At the transition-state theory on rev-vdW-DF2//r²SCAN+rVV10 level, (cyclopentadienyl)indium adsorbed on a-SiO₂ with an OH site density of 4.1 sites/nm² (1.45 nm² cell, gas at 10 Pa) (remark: not checked against measurements; one patch of a glass that a learned potential made; the reference surface relaxed to a lower form; the slab has a lower form) shows a log10 of the equilibrium site occupancy (fraction of sites) by the intact molecule at 250 °C, neglecting reactions of -5.1.